Relaxed structures from a DFT study of the etch step (*Si)2(*SiCl)SiCl + CF3(g) → (*Si)2SiCl(CF3) + *SiCl• (CF3• breaking the Si-Si dimer bond) on Si(100)-(2×1), with one Cl on each dimer atom

They can include metastable forms, forms that only their symmetry keeps from distorting, and reference structures, such as a clean host or a free molecule. Many lattices were held, and may come from another functional. Learned potentials proposed many of the starting structures, and made any amorphous part.

A slab (1 C, 8 Cl, 3 F, 16 H and 56 Si atoms, net moment 1 μB), relaxed in r2SCAN+rVV10 with the first 32 atoms held:
84
Lattice="10.8715 0 0 0 10.8715 0 0 0 27.5" pbc="T T F"
H 0.805 0.805 6.004
H 6.24 0.804 6
H 1.913 1.913 6.004
H 7.35 1.914 6
H 3.523 3.523 6.004
H 8.958 3.522 6
H 4.63 4.63 6.004
H 10.068 4.632 6
H 0.804 6.24 6
H 6.241 6.241 6.004
H 1.914 7.35 6
H 7.348 7.348 6.004
H 3.522 8.958 6
H 8.959 8.959 6.004
H 4.632 10.068 6
H 10.066 10.066 6.004
Si 0 0 6.927
Si 5.436 0 6.927
Si 2.718 2.718 6.927
Si 8.154 2.718 6.927
Si 0 5.436 6.927
Si 5.436 5.436 6.927
Si 2.718 8.154 6.927
Si 8.154 8.154 6.927
Si 4.077 1.359 8.286
Si 9.513 1.359 8.286
Si 1.359 4.077 8.286
Si 6.795 4.077 8.286
Si 4.077 6.795 8.286
Si 9.513 6.795 8.286
Si 1.359 9.513 8.286
Si 6.795 9.513 8.286
Si 8.132 0.022 9.64
Si 5.458 2.695 9.64
Si 10.85 2.74 9.641
Si 8.176 5.414 9.641
Si 2.696 5.458 9.64
Si 0.022 8.131 9.641
Si 5.413 8.176 9.641
Si 2.74 10.85 9.641
Si 1.358 1.358 10.917
Si 4.075 4.075 10.916
Si 6.795 6.795 10.916
Si 9.513 9.513 10.917
Si 6.795 1.358 11.074
Si 9.513 4.076 11.074
Si 1.359 6.794 11.074
Si 4.076 9.513 11.074
Si 0 0 12.238
Si 2.717 2.717 12.237
Si 5.435 5.435 12.234
Si 8.154 8.154 12.237
Si 5.436 0 12.47
Si 8.155 2.716 12.468
Si 0.001 5.435 12.47
Si 2.717 8.154 12.469
Si 9.578 1.292 13.718
Si 4.011 1.425 13.719
Si 1.424 4.009 13.719
Si 6.729 4.143 13.712
Si 4.143 6.728 13.713
Si 9.448 6.862 13.716
Si 6.861 9.447 13.718
Si 1.293 9.578 13.718
Si 2.215 0.502 14.931
Si 0.503 2.212 14.931
Si 4.934 3.224 14.927
Si 3.222 4.934 14.926
Si 7.651 5.938 14.922
Si 5.941 7.646 14.924
Si 10.368 8.659 14.93
Si 8.657 10.368 14.93
Cl 2.713 0.004 16.863
Cl 0.006 2.703 16.865
Cl 5.437 2.729 16.86
Cl 2.717 5.44 16.856
Cl 8.143 5.44 16.856
Cl 5.445 8.13 16.861
Cl 10.859 8.168 16.866
Cl 8.163 10.86 16.865
C 5.243 5.419 19.282
F 4.529 4.39 19.705
F 6.499 5.32 19.682
F 4.707 6.562 19.678

A slab (1 C, 8 Cl, 3 F, 16 H and 56 Si atoms, net moment 1 μB), relaxed in r2SCAN+rVV10 with the first 32 atoms held:
84
Lattice="10.8715 0 0 0 10.8715 0 0 0 27.5" pbc="T T F"
H 0.805 0.805 6.004
H 6.24 0.804 6
H 1.913 1.913 6.004
H 7.35 1.914 6
H 3.523 3.523 6.004
H 8.958 3.522 6
H 4.63 4.63 6.004
H 10.068 4.632 6
H 0.804 6.24 6
H 6.241 6.241 6.004
H 1.914 7.35 6
H 7.348 7.348 6.004
H 3.522 8.958 6
H 8.959 8.959 6.004
H 4.632 10.068 6
H 10.066 10.066 6.004
Si 0 0 6.927
Si 5.436 0 6.927
Si 2.718 2.718 6.927
Si 8.154 2.718 6.927
Si 0 5.436 6.927
Si 5.436 5.436 6.927
Si 2.718 8.154 6.927
Si 8.154 8.154 6.927
Si 4.077 1.359 8.286
Si 9.513 1.359 8.286
Si 1.359 4.077 8.286
Si 6.795 4.077 8.286
Si 4.077 6.795 8.286
Si 9.513 6.795 8.286
Si 1.359 9.513 8.286
Si 6.795 9.513 8.286
Si 8.136 0.021 9.641
Si 5.46 2.702 9.639
Si 10.841 2.744 9.638
Si 8.17 5.421 9.645
Si 2.696 5.458 9.643
Si 0.03 8.128 9.644
Si 5.415 8.17 9.641
Si 2.742 10.841 9.636
Si 1.343 1.346 10.894
Si 4.087 4.088 10.919
Si 6.79 6.797 10.933
Si 9.518 9.51 10.916
Si 6.797 1.367 11.069
Si 9.517 4.092 11.077
Si 1.364 6.788 11.087
Si 4.063 9.492 11.073
Si 0.002 -0.001 12.239
Si 2.73 2.69 12.189
Si 8.174 8.146 12.239
Si 5.417 5.457 12.269
Si 5.438 10.854 12.434
Si 8.145 2.74 12.469
Si 0.021 5.428 12.498
Si 2.716 8.139 12.504
Si 9.585 1.322 13.697
Si 3.975 1.379 13.659
Si 1.467 3.947 13.692
Si 6.709 4.168 13.736
Si 9.456 6.861 13.746
Si 6.869 9.459 13.683
Si 1.268 9.56 13.734
Si 4.151 6.736 13.791
Si 2.208 0.473 14.926
Si 0.522 2.194 14.94
Si 4.935 3.107 14.889
Si 8.633 10.419 14.897
Si 7.658 5.948 14.962
Si 5.977 7.696 14.951
Si 10.314 8.708 14.957
Si 3.126 5.089 15.151
Cl 1.211 5.939 15.782
Cl 5.613 2.296 16.649
Cl 8.177 0.062 16.83
Cl 5.571 8.373 16.845
Cl 0.046 2.676 16.876
Cl 8.239 5.443 16.865
Cl 2.741 10.865 16.85
C 3.755 5.225 17.026
Cl 10.652 8.494 16.975
F 5.114 5.235 17.086
F 3.346 6.335 17.658
F 3.329 4.176 17.76

A slab (1 C, 8 Cl, 3 F, 16 H and 56 Si atoms, net moment 1 μB), relaxed in r2SCAN+rVV10 with the first 32 atoms held:
84
Lattice="10.8715 0 0 0 10.8715 0 0 0 27.5" pbc="T T F"
H 0.805 0.805 6.004
H 6.24 0.804 6
H 1.913 1.913 6.004
H 7.35 1.914 6
H 3.523 3.523 6.004
H 8.958 3.522 6
H 4.63 4.63 6.004
H 10.068 4.632 6
H 0.804 6.24 6
H 6.241 6.241 6.004
H 1.914 7.35 6
H 7.348 7.348 6.004
H 3.522 8.958 6
H 8.959 8.959 6.004
H 4.632 10.068 6
H 10.066 10.066 6.004
Si 0 0 6.927
Si 5.436 0 6.927
Si 2.718 2.718 6.927
Si 8.154 2.718 6.927
Si 0 5.436 6.927
Si 5.436 5.436 6.927
Si 2.718 8.154 6.927
Si 8.154 8.154 6.927
Si 4.077 1.359 8.286
Si 9.513 1.359 8.286
Si 1.359 4.077 8.286
Si 6.795 4.077 8.286
Si 4.077 6.795 8.286
Si 9.513 6.795 8.286
Si 1.359 9.513 8.286
Si 6.795 9.513 8.286
Si 8.136 0.018 9.643
Si 5.46 2.695 9.637
Si 10.855 2.741 9.635
Si 8.174 5.421 9.639
Si 2.692 5.462 9.645
Si 5.413 8.169 9.635
Si 2.734 10.85 9.638
Si 0.023 8.131 9.651
Si 1.354 1.358 10.919
Si 4.079 4.076 10.91
Si 6.793 6.799 10.923
Si 9.512 9.511 10.932
Si 6.796 1.36 11.069
Si 9.538 4.101 11.058
Si 1.361 6.794 11.094
Si 4.054 9.488 11.057
Si 2.726 2.716 12.226
Si 5.433 5.429 12.234
Si 0.003 0.002 12.253
Si 8.151 8.15 12.255
Si 8.185 2.738 12.426
Si 5.42 10.839 12.421
Si 0.008 5.44 12.504
Si 2.712 8.151 12.502
Si 9.575 1.327 13.703
Si 3.977 1.36 13.66
Si 1.448 3.972 13.727
Si 6.785 4.173 13.671
Si 4.177 6.72 13.729
Si 6.832 9.455 13.704
Si 9.45 6.884 13.761
Si 1.264 9.573 13.763
Si 5.185 2.955 14.824
Si 0.497 2.208 14.95
Si 8.591 10.44 14.893
Si 2.203 0.495 14.954
Si 7.655 5.951 14.957
Si 5.948 7.665 14.95
Si 10.271 8.749 14.966
Si 2.869 5.292 15.068
Cl 1.443 6.634 15.771
Cl 5.938 2.178 16.55
Cl 2.74 0.019 16.878
Cl 10.859 2.754 16.864
C 3.495 4.759 16.87
Cl 8.142 5.421 16.88
Cl 5.408 8.193 16.861
Cl 8.174 10.868 16.856
F 4.834 4.95 17.009
Cl 10.453 8.562 17.016
F 3.241 3.449 17.118
F 2.921 5.446 17.863

A slab (1 C, 8 Cl, 3 F, 16 H and 56 Si atoms, net moment 1 μB), relaxed in r2SCAN+rVV10 with the first 32 atoms held:
84
Lattice="10.8715 0 0 0 10.8715 0 0 0 27.5" pbc="T T F"
H 0.805 0.805 6.004
H 6.24 0.804 6
H 1.913 1.913 6.004
H 7.35 1.914 6
H 3.523 3.523 6.004
H 8.958 3.522 6
H 4.63 4.63 6.004
H 10.068 4.632 6
H 0.804 6.24 6
H 6.241 6.241 6.004
H 1.914 7.35 6
H 7.348 7.348 6.004
H 3.522 8.958 6
H 8.959 8.959 6.004
H 4.632 10.068 6
H 10.066 10.066 6.004
Si 0 0 6.927
Si 5.436 0 6.927
Si 2.718 2.718 6.927
Si 8.154 2.718 6.927
Si 0 5.436 6.927
Si 5.436 5.436 6.927
Si 2.718 8.154 6.927
Si 8.154 8.154 6.927
Si 4.077 1.359 8.286
Si 9.513 1.359 8.286
Si 1.359 4.077 8.286
Si 6.795 4.077 8.286
Si 4.077 6.795 8.286
Si 9.513 6.795 8.286
Si 1.359 9.513 8.286
Si 6.795 9.513 8.286
Si 8.131 0.022 9.64
Si 5.457 2.696 9.64
Si 10.85 2.74 9.64
Si 8.176 5.414 9.64
Si 2.696 5.457 9.64
Si 0.022 8.131 9.64
Si 5.414 8.176 9.64
Si 2.74 10.85 9.64
Si 1.359 1.359 10.916
Si 4.076 4.076 10.917
Si 6.794 6.795 10.917
Si 9.512 9.512 10.916
Si 6.794 1.359 11.073
Si 9.512 4.077 11.073
Si 1.358 6.794 11.073
Si 4.077 9.513 11.073
Si -0.001 0 12.235
Si 2.718 2.717 12.237
Si 5.435 5.436 12.237
Si 8.153 8.154 12.237
Si 5.435 0 12.47
Si 8.153 2.718 12.468
Si -0.001 5.436 12.469
Si 2.717 8.153 12.467
Si 9.578 1.293 13.715
Si 4.011 1.424 13.718
Si 1.424 4.01 13.717
Si 6.728 4.143 13.716
Si 4.142 6.729 13.716
Si 9.446 6.86 13.717
Si 6.861 9.447 13.717
Si 1.293 9.579 13.713
Si 2.212 0.502 14.927
Si 0.502 2.213 14.928
Si 4.932 3.222 14.929
Si 3.221 4.931 14.926
Si 7.649 5.939 14.929
Si 5.939 7.649 14.926
Si 10.368 8.659 14.925
Si 8.658 10.369 14.928
Cl 2.701 0.002 16.861
Cl 0.006 2.704 16.862
Cl 5.427 2.73 16.863
Cl 2.719 5.421 16.861
Cl 8.141 5.444 16.863
Cl 5.444 8.142 16.862
Cl 10.865 8.165 16.859
Cl 8.166 10.864 16.862
C 2.788 7.924 19.144
F 1.639 7.35 19.456
F 3.809 7.209 19.582
F 2.842 9.162 19.604

A slab (1 C, 8 Cl, 3 F, 16 H and 56 Si atoms, net moment 1 μB), relaxed in r2SCAN+rVV10 with the first 32 atoms held:
84
Lattice="10.8715 0 0 0 10.8715 0 0 0 27.5" pbc="T T F"
H 0.805 0.805 6.004
H 6.24 0.804 6
H 1.913 1.913 6.004
H 7.35 1.914 6
H 3.523 3.523 6.004
H 8.958 3.522 6
H 4.63 4.63 6.004
H 10.068 4.632 6
H 0.804 6.24 6
H 6.241 6.241 6.004
H 1.914 7.35 6
H 7.348 7.348 6.004
H 3.522 8.958 6
H 8.959 8.959 6.004
H 4.632 10.068 6
H 10.066 10.066 6.004
Si 0 0 6.927
Si 5.436 0 6.927
Si 2.718 2.718 6.927
Si 8.154 2.718 6.927
Si 0 5.436 6.927
Si 5.436 5.436 6.927
Si 2.718 8.154 6.927
Si 8.154 8.154 6.927
Si 4.077 1.359 8.286
Si 9.513 1.359 8.286
Si 1.359 4.077 8.286
Si 6.795 4.077 8.286
Si 4.077 6.795 8.286
Si 9.513 6.795 8.286
Si 1.359 9.513 8.286
Si 6.795 9.513 8.286
Si 8.142 0.012 9.642
Si 5.462 2.691 9.631
Si 10.859 2.734 9.633
Si 8.17 5.42 9.633
Si 2.691 5.462 9.632
Si 0.015 8.138 9.645
Si 5.42 8.167 9.633
Si 2.734 10.855 9.632
Si 1.353 1.35 10.932
Si 4.076 4.077 10.895
Si 6.803 6.8 10.932
Si 9.513 9.51 10.95
Si 9.521 4.083 11.044
Si 4.071 9.505 11.044
Si 6.801 1.354 11.068
Si 1.357 6.797 11.075
Si 2.73 2.728 12.213
Si 5.423 5.424 12.214
Si 8.156 8.15 12.272
Si 0.002 10.869 12.271
Si 8.191 2.711 12.432
Si 5.443 10.836 12.432
Si 10.848 5.447 12.456
Si 2.706 8.179 12.455
Si 3.97 1.354 13.645
Si 6.8 4.184 13.643
Si 9.572 1.301 13.743
Si 1.366 3.96 13.664
Si 4.191 6.788 13.663
Si 6.852 9.452 13.743
Si 9.46 6.865 13.761
Si 1.286 9.565 13.758
Si 5.387 2.768 14.808
Si 2.861 5.291 14.824
Si 2.213 0.491 14.943
Si 7.66 5.94 14.943
Si 5.96 7.647 14.95
Si 8.649 10.375 14.938
Si 0.506 2.192 14.951
Si 10.335 8.689 14.966
Cl 4.118 4.039 16.147
F 0.68 5.914 16.278
C 2.016 6.133 16.35
F 2.246 7.468 16.29
Cl 6.292 1.864 16.378
Cl 2.806 0.052 16.868
Cl 0.075 2.734 16.892
Cl 8.09 5.344 16.87
Cl 5.418 8.077 16.891
Cl 10.571 8.461 17
Cl 8.353 10.672 16.96
F 2.405 5.731 17.57

A slab (1 C, 8 Cl, 3 F, 16 H and 56 Si atoms, net moment 1 μB), relaxed in r2SCAN+rVV10 with the first 32 atoms held:
84
Lattice="10.8715 0 0 0 10.8715 0 0 0 27.5" pbc="T T F"
H 0.805 0.805 6.004
H 6.24 0.804 6
H 1.913 1.913 6.004
H 7.35 1.914 6
H 3.523 3.523 6.004
H 8.958 3.522 6
H 4.63 4.63 6.004
H 10.068 4.632 6
H 0.804 6.24 6
H 6.241 6.241 6.004
H 7.348 7.348 6.004
H 1.914 7.35 6
H 3.522 8.958 6
H 8.959 8.959 6.004
H 4.632 10.068 6
H 10.066 10.066 6.004
Si 0 0 6.927
Si 5.436 0 6.927
Si 2.718 2.718 6.927
Si 8.154 2.718 6.927
Si 0 5.436 6.927
Si 5.436 5.436 6.927
Si 2.718 8.154 6.927
Si 8.154 8.154 6.927
Si 4.077 1.359 8.286
Si 9.513 1.359 8.286
Si 1.359 4.077 8.286
Si 6.795 4.077 8.286
Si 4.077 6.795 8.286
Si 9.513 6.795 8.286
Si 1.359 9.513 8.286
Si 6.795 9.513 8.286
Si 8.137 0.017 9.643
Si 5.46 2.695 9.636
Si 10.855 2.74 9.635
Si 8.175 5.422 9.639
Si 2.692 5.462 9.644
Si 5.414 8.17 9.635
Si 2.733 10.85 9.638
Si 0.023 8.131 9.651
Si 1.352 1.357 10.919
Si 4.079 4.076 10.909
Si 6.795 6.801 10.922
Si 9.512 9.511 10.934
Si 6.797 1.359 11.068
Si 9.539 4.102 11.058
Si 1.361 6.794 11.094
Si 4.054 9.488 11.057
Si 2.723 2.717 12.223
Si 5.434 5.431 12.23
Si 0.003 0.001 12.255
Si 8.152 8.15 12.257
Si 8.187 2.736 12.424
Si 5.422 10.838 12.421
Si 0.009 5.441 12.504
Si 2.713 8.149 12.502
Si 9.574 1.325 13.706
Si 3.974 1.359 13.655
Si 1.446 3.971 13.727
Si 6.788 4.177 13.663
Si 4.181 6.718 13.728
Si 6.831 9.454 13.707
Si 9.451 6.883 13.763
Si 1.266 9.571 13.762
Si 5.193 2.95 14.811
Si 8.592 10.437 14.896
Si 2.203 0.492 14.952
Si 0.497 2.206 14.951
Si 7.657 5.95 14.957
Si 5.949 7.663 14.953
Si 10.273 8.749 14.964
Si 2.87 5.29 15.063
Cl 1.465 6.644 15.78
Cl 5.959 2.168 16.529
Cl 2.747 0.012 16.873
Cl 10.861 2.748 16.867
C 3.487 4.724 16.859
Cl 8.139 5.411 16.878
Cl 5.41 8.182 16.868
Cl 8.179 10.858 16.863
F 4.822 4.929 17.016
Cl 10.461 8.561 17.015
F 3.25 3.403 17.071
F 2.893 5.375 17.862

A slab (1 C, 8 Cl, 3 F, 16 H and 56 Si atoms, net moment 1 μB), relaxed in r2SCAN+rVV10 with the first 32 atoms held:
84
Lattice="10.8715 0 0 0 10.8715 0 0 0 27.5" pbc="T T F"
H 0.805 0.805 6.004
H 6.24 0.804 6
H 1.913 1.913 6.004
H 7.35 1.914 6
H 3.523 3.523 6.004
H 8.958 3.522 6
H 4.63 4.63 6.004
H 10.068 4.632 6
H 0.804 6.24 6
H 6.241 6.241 6.004
H 1.914 7.35 6
H 7.348 7.348 6.004
H 3.522 8.958 6
H 8.959 8.959 6.004
H 4.632 10.068 6
H 10.066 10.066 6.004
Si 0 0 6.927
Si 5.436 0 6.927
Si 2.718 2.718 6.927
Si 8.154 2.718 6.927
Si 0 5.436 6.927
Si 5.436 5.436 6.927
Si 2.718 8.154 6.927
Si 8.154 8.154 6.927
Si 4.077 1.359 8.286
Si 9.513 1.359 8.286
Si 1.359 4.077 8.286
Si 6.795 4.077 8.286
Si 4.077 6.795 8.286
Si 9.513 6.795 8.286
Si 1.359 9.513 8.286
Si 6.795 9.513 8.286
Si 8.135 0.019 9.644
Si 5.459 2.695 9.637
Si 10.854 2.741 9.634
Si 8.175 5.421 9.639
Si 2.692 5.462 9.646
Si 5.413 8.169 9.635
Si 2.734 10.85 9.637
Si 0.023 8.131 9.651
Si 1.353 1.358 10.917
Si 4.079 4.076 10.912
Si 6.793 6.798 10.922
Si 9.511 9.511 10.932
Si 6.795 1.361 11.071
Si 9.538 4.101 11.058
Si 1.361 6.795 11.095
Si 4.054 9.488 11.056
Si 2.725 2.714 12.226
Si 5.434 5.429 12.236
Si 0.003 0.003 12.252
Si 8.15 8.15 12.254
Si 8.183 2.74 12.426
Si 5.418 10.84 12.423
Si 0.009 5.44 12.504
Si 2.712 8.152 12.502
Si 9.574 1.328 13.7
Si 3.974 1.36 13.663
Si 1.449 3.97 13.726
Si 6.783 4.173 13.676
Si 4.178 6.72 13.73
Si 6.831 9.456 13.703
Si 9.449 6.885 13.76
Si 1.263 9.573 13.761
Si 5.182 2.954 14.829
Si 0.494 2.208 14.949
Si 8.589 10.442 14.891
Si 2.199 0.494 14.955
Si 7.656 5.953 14.958
Si 5.948 7.667 14.952
Si 10.269 8.752 14.962
Si 2.869 5.291 15.066
Cl 1.433 6.627 15.759
Cl 5.915 2.184 16.567
Cl 2.733 0.018 16.879
Cl 8.172 0.007 16.853
Cl 10.852 2.754 16.863
C 3.49 4.773 16.875
Cl 8.145 5.422 16.88
Cl 5.406 8.198 16.862
F 4.83 4.957 17.015
Cl 10.456 8.565 17.012
F 3.226 3.469 17.139
F 2.919 5.477 17.858
